DFT results

| crystal | symmetry | experimental value | method | remark | result |
|---|---|---|---|---|---|
| GeTe₂ | #14 | GeTe2 (phase not stated): optical gap 0.81 eV (film, annealed at 160 °C, partly crystallised, Tauc plot) | HSE06 | - | calculated minimum direct energy gap 1.27 eV; calculated E_g (with SOC) 1.02 eV |
| SrSn₃Se₄ (strontium tin selenide) | #160 | - | HSE06 | - | calculated minimum direct energy gap 0.41 eV; calculated E_g (with SOC) 0.31 eV |
| LaDyO₃ (lanthanum dysprosium oxide) | #62 | - | HSE06 | 4f levels left out | calculated minimum direct energy gap 6.30 eV |
| Cs₂Sn₃I₈ (cesium tin iodide) | #12 | - | HSE06 | - | calculated minimum direct energy gap 2.94 eV; calculated E_g (with SOC) 2.72 eV; mass density 3.97 g cm⁻³; decomposition energy (negative if stable) 14 meV/atom |
| Pb₃O₄ (lead oxide) | #55 | Pb3O4 (P42/mbc): band gap 2.1 eV (n-type); Pb3O4 (minium, P42/mbc): density 8.926 g/cm³ (X-ray density) | HSE06 | - | calculated minimum direct energy gap 2.65 eV; calculated E_g (with SOC) 2.00 eV; mass density 9.31 g cm⁻³; decomposition energy (negative if stable) 54 meV/atom |
| CdInCrS₄ (cadmium indium chromium sulfide) | #74 | - | HSE06 | - | calculated minimum direct energy gap 2.52 eV; calculated E_g (with SOC) 2.40 eV |
| MgAg₂GeSe₄ | #7 | - | HSE06 | - | calculated minimum direct energy gap 1.73 eV; calculated E_g (with SOC) 1.65 eV |
| Sn₃WO₆ (tin tungsten oxide) | #15 | - | HSE06 | - | calculated minimum direct energy gap 1.86 eV; mass density 6.28 g cm⁻³; decomposition energy (negative if stable) 190 meV/atom |
| InV3O9 | C2/c | - | r2SCAN+U | - | calculated minimum direct energy gap 3.13 eV |
| Sr₂TaN₃ (strontium tantalum nitride) | #15 | - | r2SCANh | - | calculated minimum direct energy gap 3.56 eV; mass density 6.22 g cm⁻³; decomposition energy (negative if stable) -158 meV/atom |
| Li₃LuBr₆ (lithium lutetium bromide) | #5 | - | HSE06 | - | calculated minimum direct energy gap 5.85 eV; calculated E_g (with SOC) 5.61 eV |
| SiF₄ | #217 | - | HSE06 | - | calculated minimum direct energy gap 10.73 eV |
| periclase (MgO) | - | band gap 7.77 eV | r2SCAN | - | calculated minimum direct energy gap 5.68 eV |
| TiSnO₄ (titanium tin oxide) | #65 | - | HSE06 | - | calculated minimum direct energy gap 3.47 eV; calculated E_g (with SOC) 3.47 eV; mass density 5.72 g cm⁻³; decomposition energy (negative if stable) 34 meV/atom |
| SnHgAg₂TeSe₃ | #1 | - | HSE06 | - | calculated minimum direct energy gap 0.79 eV; calculated E_g (with SOC) 0.69 eV |
| Na₂CoC₂O₆ | #148 | - | HSE06 | - | calculated minimum direct energy gap 4.80 eV |
| ZnAlSbTe | Pmn21 | - | r2SCAN+rVV10 | - | calculated minimum direct energy gap 1.84 eV |
| AlZnPSe | #160 | - | HSE06 | - | calculated minimum direct energy gap 3.07 eV; calculated E_g (with SOC) 2.85 eV; mass density 3.88 g cm⁻³; decomposition energy (negative if stable) 18 meV/atom |
| Gd₂Si₂O₇ | #14 | - | HSE06 | - | calculated minimum direct energy gap 6.43 eV; calculated E_g (with SOC) 6.27 eV |
| TiGeO₄ | #65 | - | HSE06 | - | calculated minimum direct energy gap 2.90 eV |
| CsCu₃O₂ (cesium copper oxide) | #164 | - | HSE06 | - | calculated minimum direct energy gap 2.93 eV; calculated E_g (with SOC) 2.75 eV |
| LaGeS₃ | #14 | - | HSE06 | - | calculated minimum direct energy gap 3.10 eV |
| DyBiTe₃ (dysprosium bismuth telluride) | #160 | - | HSE06+D3 | 4f levels left out | calculated minimum direct energy gap 1.26 eV |
| Y3Si6N11 | P4bm | - | HSE06 | - | calculated minimum direct energy gap 4.38 eV; calculated E_g (with SOC) 4.34 eV; mass density 4.13 g cm⁻³; decomposition energy (negative if stable) -47 meV/atom |